Simulation summary

the aqueous-phase reaction of HF plus H3PO4 with the low-k SiCOH model cluster Si(CH3)(OH)2–OSi(OH)3 that breaks the Si–O bond (3 further explicit waters, etchant at 1 mol/L, its parts already together, associative path) was studied in ωB97M-V/SMD//B3LYP-D4 (remark: this method missed its lab check; the change with temperature is unreliable), where its Gibbs energy barrier at 80 °C (largest rise from the reactants or any minimum reached first) equals 80.2 kJ/mol, its log10 of the Eyring rate per bond in s⁻¹ (80 °C, 1 mol/L of preassociated etchant) equals 1.0, its Gibbs energy barrier at 160 °C (largest rise from the reactants or any minimum reached first) equals 100.7 kJ/mol and its log10 of the Eyring rate per bond in s⁻¹ (160 °C, 1 mol/L of preassociated etchant) equals 0.8.
the reaction of H3PO4 with Zn(OH)(H2O)2–TeH (model compound for ZnTe) that cleaves the Zn–Te linkage in aqueous solution (3 further explicit waters, etchant at 1 mol/L, a path on which the metal first binds the new group) was studied in ωB97M-V/SMD//B3LYP-D4 (remark: this method missed its lab check; the change with temperature is unreliable; the metal has fewer neighbors than in many solids, so may react far more easily than its film; the metal may hold too few waters; ωB97M-V's barriers on metals are below measured ones), where its Gibbs energy barrier at 80 °C (largest rise from the reactants or any minimum reached first) equals 45.4 kJ/mol, its log10 of the Eyring rate per bond in s⁻¹ (80 °C, 1 mol/L of etchant) equals 6.2, its Gibbs energy barrier at 160 °C (largest rise from the reactants or any minimum reached first) equals 46.2 kJ/mol and its log10 of the Eyring rate per bond in s⁻¹ (160 °C, 1 mol/L of etchant) equals 7.4.
the aqueous cleavage of the Sc-O bond of Sc(OH)2(H2O)-OSi(OH)3 (a cluster model of a silicate of Sc) by HCl (3 further explicit waters, etchant at 1 mol/L, its parts already together, a path on which the metal first binds the new group) was studied in ωB97M-V/SMD//B3LYP-D4 (remark: this method missed its lab check; the change with temperature is unreliable; the metal has fewer neighbors than in many solids, so may react far more easily than its film; the metal may hold too few waters; ωB97M-V's barriers on metals are below measured ones; forms with a further bridge, which can be much lower, were left out), where its Gibbs energy barrier at 80 °C (largest rise from the reactants or any minimum reached first) equals 61.2 kJ/mol and its log10 of the Eyring rate per bond in s⁻¹ (80 °C, 1 mol/L of preassociated etchant) equals 3.8.
Within ωB97M-V/SMD//B3LYP-D4, OH⁻ attack on a Si(OH)3-OSi(OSiH3)3 cluster representing SiO2 with Si–O bond rupture in aqueous medium (3 further explicit waters, etchant at 1 mol/L, associative path) (remark: this method missed its lab check; the change with temperature is unreliable) is found to have a Gibbs energy barrier at 80 °C (largest rise from the reactants or any minimum reached first) of 53.8 kJ/mol and a log10 of the Eyring rate per bond in s⁻¹ (80 °C, 1 mol/L of etchant) of 4.9.
Within ωB97M-V/SMD//B3LYP-D4, hydrolysis of Si(OH)3–GeH3 (a cluster mimicking SiGe) at the Si–Ge bond promoted by H3PO4(aq) (3 further explicit waters, etchant at 1 mol/L, associative path) (remark: this method missed its lab check; the change with temperature is unreliable; ωB97M-V's barriers for Ge and SiGe are far above those from measured etch rates) is found to have a Gibbs energy barrier at 80 °C (largest rise from the reactants or any minimum reached first) of 101.5 kJ/mol, a log10 of the Eyring rate per bond in s⁻¹ (80 °C, 1 mol/L of etchant) of -2.2, a Gibbs energy barrier at 160 °C (largest rise from the reactants or any minimum reached first) of 118.9 kJ/mol and a log10 of the Eyring rate per bond in s⁻¹ (160 °C, 1 mol/L of etchant) of -1.4.
the aqueous cleavage of the B-O bond of B(OH)2-OSi(OH)3 (a cluster model of borosilicate glass) by water (4 further explicit waters, in pure water, associative path) was studied in ωB97M-V/SMD//B3LYP-D4 (remark: this method missed its lab check; the change with temperature is unreliable), where its Gibbs energy barrier at 80 °C (largest rise from the reactants or any minimum reached first) equals 67.8 kJ/mol, its log10 of the Eyring rate per bond in s⁻¹ (80 °C, in pure water) equals 2.8, its Gibbs energy barrier at 160 °C (largest rise from the reactants or any minimum reached first) equals 85.1 kJ/mol and its log10 of the Eyring rate per bond in s⁻¹ (160 °C, in pure water) equals 2.7.
OH⁻ attack on a MoO2(OH)-OMoO2OH cluster representing MoO3 with Mo–O bond rupture in aqueous medium (4 further explicit waters, etchant at 1 mol/L, hydrolysis) was studied in ωB97M-V/SMD//B3LYP-D4 (remark: this method missed its lab check; the change with temperature is unreliable; the metal has fewer neighbors than in many solids, so may react far more easily than its film; the metal may hold too few waters; ωB97M-V's barriers on metals are below measured ones; forms with a further bridge, which can be much lower, were left out), where its Gibbs energy barrier at 80 °C (largest rise from the reactants or any minimum reached first) equals 37.8 kJ/mol and its log10 of the Eyring rate per bond in s⁻¹ (80 °C, 1 mol/L of etchant) equals 7.3.
H2F3⁻ attack on a Si(CH3)(NH2)2-NHSiH3 cluster representing SiCN with Si–N bond rupture in aqueous medium (3 further explicit waters, etchant at 1 mol/L, associative path) was studied in ωB97M-V/SMD//B3LYP-D4 (remark: this method missed its lab check; the change with temperature is unreliable; probably overstates the barrier, as another protonated group would leave first; ωB97M-V's Si-N barriers are far below those from measured etch rates), where its Gibbs energy barrier at 80 °C (largest rise from the reactants or any minimum reached first) equals 35.7 kJ/mol and its log10 of the Eyring rate per bond in s⁻¹ (80 °C, 1 mol/L of etchant) equals 7.6.
the reaction of H3PO4 with InF2(H2O)–OIn(OH)2(H2O) (model compound for In2O3) that cleaves the In–O linkage in aqueous solution (3 further explicit waters, etchant at 1 mol/L, a path on which the metal first binds the new group) was studied in ωB97M-V/SMD//B3LYP-D4 (remark: this method missed its lab check; the change with temperature is unreliable; the metal has fewer neighbors than in many solids, so may react far more easily than its film; the metal may hold too few waters; ωB97M-V's barriers on metals are below measured ones; forms with a further bridge, which can be much lower, were left out), where its Gibbs energy barrier at 80 °C (largest rise from the reactants or any minimum reached first, even off the path) equals 34.8 kJ/mol, its log10 of the Eyring rate per bond in s⁻¹ (80 °C, 1 mol/L of etchant) equals 7.7, its Gibbs energy barrier at 160 °C (largest rise from the reactants or any minimum reached first, even off the path) equals 36.6 kJ/mol and its log10 of the Eyring rate per bond in s⁻¹ (160 °C, 1 mol/L of etchant) equals 8.5.
Within ωB97M-V/SMD//B3LYP-D4, the aqueous cleavage of the Hf-N bond of Hf(OH)3-NHHf(OH)3 (a cluster model of the oxidised surface of a nitride of Hf) by H3PO4 (3 further explicit waters, etchant at 1 mol/L, a path on which the metal first binds the new group) (remark: this method missed its lab check; the change with temperature is unreliable; another path, with a much lower barrier, may be taken instead; rough, as its top isn't a saddle; the metal has fewer neighbors than in many solids, so may react far more easily than its film; the metal may hold too few waters; ωB97M-V's barriers on metals are below measured ones; forms with a further bridge, which can be much lower, were left out) is found to have a Gibbs energy barrier at 80 °C (largest rise from the reactants or any minimum reached first) of 60.8 kJ/mol, a log10 of the Eyring rate per bond in s⁻¹ (80 °C, 1 mol/L of etchant) of 3.9, a Gibbs energy barrier at 160 °C (largest rise from the reactants or any minimum reached first) of 59.2 kJ/mol and a log10 of the Eyring rate per bond in s⁻¹ (160 °C, 1 mol/L of etchant) of 5.8.
rupture of the Si–N linkage of Si(CH3)(NH2)2-NHSiH3 (a molecular model of SiCN) on attack by HF together with HCl in water (3 further explicit waters, etchant at 1 mol/L, its parts already together, associative path) was studied in ωB97M-V/SMD//B3LYP-D4 (remark: this method missed its lab check; the change with temperature is unreliable; probably overstates the barrier, as another protonated group would leave first; ωB97M-V's Si-N barriers are far below those from measured etch rates), where its Gibbs energy barrier at 80 °C (largest rise from the reactants or any minimum reached first) equals 60.0 kJ/mol and its log10 of the Eyring rate per bond in s⁻¹ (80 °C, 1 mol/L of preassociated etchant) equals 4.0.
Within ωB97M-V/SMD//B3LYP-D4, the aqueous oxidation of the Ge-Ge bond of Ge(OGeH3)(GeH3)2-GeH3 (a cluster model of germanium under its native oxide) by H2O2 (3 further explicit waters, etchant at 1 mol/L, one-step oxidation) (remark: this method missed its lab check; the change with temperature is unreliable; ωB97M-V's barriers for Ge and SiGe are far above those from measured etch rates) is found to have a Gibbs energy barrier at 80 °C (largest rise from the reactants or any minimum reached first) of 158.9 kJ/mol and a log10 of the Eyring rate per bond in s⁻¹ (80 °C, 1 mol/L of etchant) of -10.6.
OH⁻ attack on an AlCl2(H2O)-NHAl(OH)2(H2O) cluster representing AlN with Al–N bond rupture in aqueous medium (3 further explicit waters, etchant at 1 mol/L, hydrolysis) was studied in ωB97M-V/SMD//B3LYP-D4 (remark: this method missed its lab check; the change with temperature is unreliable; the metal has fewer neighbors than in many solids, so may react far more easily than its film; the metal may hold too few waters; ωB97M-V's barriers on metals are below measured ones; forms with a further bridge, which can be much lower, were left out), where its Gibbs energy barrier at 80 °C (largest rise from the reactants or any minimum reached first) equals 38.0 kJ/mol and its log10 of the Eyring rate per bond in s⁻¹ (80 °C, 1 mol/L of etchant) equals 7.2.
Within ωB97M-V/SMD//B3LYP-D4, Zr-N scission by HF2⁻ at an oxidized Zr nitride surface (aqueous, cluster model ZrF3-NH2) (3 further explicit waters, etchant at 1 mol/L, a path on which the metal first binds the new group) (remark: this method missed its lab check; the change with temperature is unreliable; the metal has fewer neighbors than in many solids, so may react far more easily than its film; the metal may hold too few waters; ωB97M-V's barriers on metals are below measured ones) is found to have a Gibbs energy barrier at 80 °C (largest rise from the reactants or any minimum reached first) of 43.7 kJ/mol and a log10 of the Eyring rate per bond in s⁻¹ (80 °C, 1 mol/L of etchant) of 6.4.
Within ωB97M-V/SMD//B3LYP-D4, the Ge–H bond of the SiGe model cluster GeH2(SiH3)–H oxidized by aqueous H2O2 in the presence of NH3 (3 further explicit waters, etchant at 1 mol/L, its parts already together, one-step oxidation) (remark: this method missed its lab check; the change with temperature is unreliable; B3LYP-D4 and ωB97M-V disagree, so the saddle may be misplaced; probably too high, as this functional overestimates saddles with a long O-O bond; ωB97M-V's barriers for Ge and SiGe are far above those from measured etch rates) is found to have a Gibbs energy barrier at 80 °C (largest rise from the reactants or any minimum reached first) of 169.0 kJ/mol and a log10 of the Eyring rate per bond in s⁻¹ (80 °C, 1 mol/L of preassociated etchant) of -12.1.
Within ωB97M-V/SMD//B3LYP-D4, the aqueous cleavage of the Si-O bond of Si(OH)3-OAs(OH)2 (a cluster model of arsenic-doped oxide) by H3PO4 with H3O⁺ (3 further explicit waters, etchant at 1 mol/L, its parts already together, associative path) (remark: this method missed its lab check; the change with temperature is unreliable) is found to have a Gibbs energy barrier at 80 °C (largest rise from the reactants or any minimum reached first) of 70.6 kJ/mol, a log10 of the Eyring rate per bond in s⁻¹ (80 °C, 1 mol/L of preassociated etchant) of 2.4, a Gibbs energy barrier at 160 °C (largest rise from the reactants or any minimum reached first) of 88.5 kJ/mol and a log10 of the Eyring rate per bond in s⁻¹ (160 °C, 1 mol/L of preassociated etchant) of 2.3.
Within ωB97M-V/SMD//B3LYP-D4, the aqueous cleavage of the Si-N bond of Si(OSi(OH)3)(OH)2-NHSiH3 (a cluster model of nitride with silica on it) by H2F3⁻ (3 further explicit waters, etchant at 1 mol/L, associative path) (remark: this method missed its lab check; the change with temperature is unreliable; ωB97M-V's Si-N barriers are far below those from measured etch rates) is found to have a Gibbs energy barrier at 80 °C (largest rise from the reactants or any minimum reached first) of 47.4 kJ/mol and a log10 of the Eyring rate per bond in s⁻¹ (80 °C, 1 mol/L of etchant) of 5.9.
the oxidation of the In–P bond in the InP cluster model In(OH)2(H2O)-PH2 by H2O2 in aqueous solution (2 further explicit waters, etchant at 1 mol/L, multistep oxidation) was studied in ωB97M-V/SMD//B3LYP-D4 (remark: this method missed its lab check; the change with temperature is unreliable; B3LYP-D4 and ωB97M-V disagree, so the saddle may be misplaced; probably too high, as this functional overestimates saddles with a long O-O bond; the metal has fewer neighbors than in many solids, so may react far more easily than its film; the metal may hold too few waters; ωB97M-V's barriers on metals are below measured ones), where its Gibbs energy barrier at 80 °C (largest rise from the reactants or any minimum reached first) equals 121.3 kJ/mol and its log10 of the Eyring rate per bond in s⁻¹ (80 °C, 1 mol/L of etchant) equals -5.1.
titanium–oxygen bond rupture by H2O2 in water, with the oxygen–oxygen bond preserved, for the TiF3–OSi(OH)3 cluster representing titanium silicate (3 further explicit waters, etchant at 1 mol/L, a path on which the metal first binds the new group) was studied in ωB97M-V/SMD//B3LYP-D4 (remark: this method missed its lab check; the change with temperature is unreliable; the metal has fewer neighbors than in many solids, so may react far more easily than its film; the metal may hold too few waters; ωB97M-V's barriers on metals are below measured ones; forms with a further bridge, which can be much lower, were left out), where its Gibbs energy barrier at 80 °C (largest rise from the reactants or any minimum reached first) equals 34.4 kJ/mol and its log10 of the Eyring rate per bond in s⁻¹ (80 °C, 1 mol/L of etchant) equals 7.8.
Within ωB97M-V/SMD//B3LYP-D4, the cleavage of the In–O bond by H2O2 (O–O bond retained) in water for the InF2(H2O)-OIn(OH)2(H2O) cluster model of In2O3 (3 further explicit waters, etchant at 1 mol/L, a path on which the metal first binds the new group) (remark: this method missed its lab check; the change with temperature is unreliable; a structure keeps a stray imaginary mode; the metal has fewer neighbors than in many solids, so may react far more easily than its film; the metal may hold too few waters; ωB97M-V's barriers on metals are below measured ones; forms with a further bridge, which can be much lower, were left out) is found to have a Gibbs energy barrier at 80 °C (largest rise from the reactants or any minimum reached first) of 45.2 kJ/mol and a log10 of the Eyring rate per bond in s⁻¹ (80 °C, 1 mol/L of etchant) of 6.2.
Within ωB97M-V/SMD//B3LYP-D4, the oxidation of the Si-Si bond in the silicon cluster model Si(SiH3)F2-SiH3 by H2O2 in aqueous solution (4 further explicit waters, etchant at 1 mol/L, multistep oxidation) (remark: this method missed its lab check; the change with temperature is unreliable) is found to have a Gibbs energy barrier at 80 °C (largest rise from the reactants or any minimum reached first) of 69.2 kJ/mol and a log10 of the Eyring rate per bond in s⁻¹ (80 °C, 1 mol/L of etchant) of 2.6.
Within ωB97M-V/SMD//B3LYP-D4, Si–Si bond rupture in aqueous medium with F⁻ as the etching species (silicon represented by the cluster Si(SiH3)F2–SiH3) (1 further explicit water, etchant at 1 mol/L, associative path) (remark: this method missed its lab check; the change with temperature is unreliable; rough, as its top isn't a saddle; with so few waters the barrier may be far off) is found to have a Gibbs energy barrier at 80 °C (largest rise from the reactants or any minimum reached first) of 62.9 kJ/mol and a log10 of the Eyring rate per bond in s⁻¹ (80 °C, 1 mol/L of etchant) of 3.6.
Within ωB97M-V/SMD//B3LYP-D4, the aqueous cleavage of the Si-O bond of Si(CH3)(OH)2-OSi(OH)3 (a cluster model of a low-k organosilicate) by F⁻ with NH4⁺ (3 further explicit waters, etchant at 1 mol/L, its parts already together, associative path) (remark: this method missed its lab check; the change with temperature is unreliable) is found to have a Gibbs energy barrier at 80 °C (largest rise from the reactants or any minimum reached first) of 70.9 kJ/mol and a log10 of the Eyring rate per bond in s⁻¹ (80 °C, 1 mol/L of preassociated etchant) of 2.4.
the aqueous cleavage of the Si-Si bond of Si(OH)2-Si on an edge of a ten-atom cage cut from silicon and capped with H, as on a (100) face (a cluster model of silicon) by HF with H3O⁺ (3 further explicit waters, etchant at 1 mol/L, its parts already together, associative path) was studied in ωB97M-V/SMD//B3LYP-D4 (remark: this method missed its lab check; the change with temperature is unreliable; a lower path may exist), where its Gibbs energy barrier at 80 °C (largest rise from the reactants or any minimum reached first) equals 91.7 kJ/mol and its log10 of the Eyring rate per bond in s⁻¹ (80 °C, 1 mol/L of preassociated etchant) equals -0.7.